Calculated properties

[RPBE ΔSCF on r2SCAN+rVV10 geometries] Ru(0001), with a quarter layer of O in hcp hollows (2×2), C atom (in C2H6NSi; bonded to 3 H and N; one of 2 alike) of reacted SiH3(NMe2) (split into C2H7NSi (on Ru) and 2 × H (on Ru)), coverage 0.99 per nm² (remark: its lab check passed, but had no case like this; other products may be lower; the hole is probably overscreened in this small cell): binding energy of the C 1s photoemission line (zero at the Fermi level, calibrated using one measured line) = 286.02 eV
[DD-PBE0 on HSE06 geometries] baddeleyite (ZrO2), vacancy–Cl defect pair (V_O–Cl_O), charge -2, spin 1/2, on the O site with 4 Zr at a mean 2.21 Å and the O site with 3 Zr at a mean 2.09 Å, about C1 symmetry, nucleus: Zr with 6 O at 2.10 to 2.30 Å, with the most spin: N↑ − N↓ in the atom's Voronoi cell = 0.227 electrons
[HSE06 (relaxed in HSE06)] an O vacancy in amorphous In-Ga oxide (In:Ga = 2:1) (remark: a learned potential made the glass; not checked against measurements): std. dev. over sites of the lowest single-hop barrier for the vacancy to move, charge +2 = 0.36 eV
[HSE06 on r2SCAN geometries] amorphous form of Ga2O3, Ga atom (bonded to 4 O; 2.36 Å from the defect) at interstitial H (charge -1; as a hydroxyl; nearest metals Ga at 2.4 Å, Ga at 2.5 Å, Ga at 2.5 Å, Ga at 2.6 Å and Ga at 2.9 Å) (remark: such values missed their lab check; a learned potential made the glass; metals trap two of the electrons, and in HSE06 such forms are almost never as stable as charge +1): C_Q(⁷¹Ga) = -12.5 MHz
[dielectric-dependent range-separated hybrid r2SCAN] P on Sb's site in free-standing monolayer antimonene (buckled honeycomb): stable charge state at midgap Fermi level = 0.00 e, only stable charge state = 0.00 e
[LAK on r2SCAN geometries] amorphous In-Ga-Zn-O (In:Ga:Zn = 2:1:1), Ga atom (bonded to 4 O; 3.39 Å from the defect) at an O vacancy (charge 0; the missing O was bonded to 2 In and 1 Ga; nearest metals In at 1.6 Å, In at 1.8 Å, In at 2.7 Å, Ga at 2.8 Å and Ga at 3.4 Å) (remark: such values missed their lab check; a learned potential made the glass): C_Q(⁷¹Ga) = 24.8 MHz
[r2SCAN+rVV10] substitutional La on the Zr site with a paired O vacancy at the 180° domain boundary on the (010) plane in polar Pca2₁ ZrO2, Pbca-type wall reversing the tetragonal pattern but keeping polar-layer registry, q = +1 complex involving a 3-coordinate O site, at (0, 0, 0) and (-0.25, -0.25, -0.25) in the paraelectric parent cell, one per 54 Å² of wall, switching path with O going through the cation plane (remark: not checked against measurements; the defect changes its form as the wall passes; a layer can be half reversed, so the wall's places are only nominal; uncorrected for its images' field, which can attract the wall): domain-wall step barrier through the defect, easier direction = 0.632 eV, Eb (wall step through the defect, harder direction) = 1.832 eV, overall energy barrier for the domain wall to pass the defect, easier direction = 0.765 eV, overall barrier to wall passage through the defect, higher-barrier direction = 1.946 eV
[RPBE-D3//r2SCAN+rVV10] HF adsorbed on Si-CH3-terminated a-SiO2 (4.1 Si-CH3 nm⁻²), coverage 0.69 × 10¹⁴ cm⁻², molecular state (remark: not checked against measurements; one small patch, and a learned potential made the glass): E_ads (negative for stable adsorption) = -0.34 eV
[HSE06-D3(BJ)//r2SCAN+rVV10] clean Si(001)-(2×1) surface, εxx = εyy = −1.5%, reaction SiH3CH3(g) → SiH2CH3* + H* (dissociative adsorption) at the two atoms of one dimer (bare Si and bare Si), surface supercell of 2.29 nm² (remark: not checked against measurements): E_ads before reaction (negative = bound) = -0.69 eV, product energy referenced to the separated reactants = -2.41 eV
[one-shot HSE06 on r2SCAN+rVV10 orbitals and geometries] a free-standing (001) film of 4 cation layers cut from polar orthorhombic (Pca21) HfO2, polar axis c, in-plane lattice relaxed, with areas as cut, bare, faces named by its polarization as cut (remark: not checked against measurements; the film left that phase as it relaxed, and what it became depends on the search): surface excess energy per unit area relative to the parent crystal, averaged over both sides = 1.020 J/m^2, ΔE_tot w.r.t. the bulk P21/c phase = 488.8 meV per cation
[r2SCAN with half a core hole] amorphous form of InGaZnO4, O atom (of a hydroxyl; neighbours Zn at 1.93 Å (which has 4 O), In at 2.13 Å (6 O), Zn at 2.17 Å (5 O); H at 0.979 Å; 0.98 Å from the defect) at interstitial H (charge +1; as a hydroxyl; nearest metals Zn at 2.2 Å, Zn at 2.4 Å, In at 2.5 Å, Ga at 2.7 Å and Ga at 2.8 Å), 1 eV broadening, energies calibrated against the measured ZnO peak (remark: not checked against measurements; a learned potential made the glass): maximum cross section σ_max of the sole O K-edge absorption peak = 1.51 Mb
[r2SCAN ΔSCF] ZB GaAs, native As interstitial (As_i), charge +1, atom: Ga with 3 As at 2.30 to 2.37 Å, 2.3 Å from the defect (remark: such values missed their lab check, which had only other elements; one k-point can split like atoms by about 0.3 eV): Ga 2p XPS chemical shift relative to the defect-free host = 0.47 eV, initial-state term of ΔEB(Ga 2p) (defective minus perfect crystal) = 0.56 eV, core-hole screening component of the gallium 2p XPS chemical shift vs. the defect-free crystal = -0.09 eV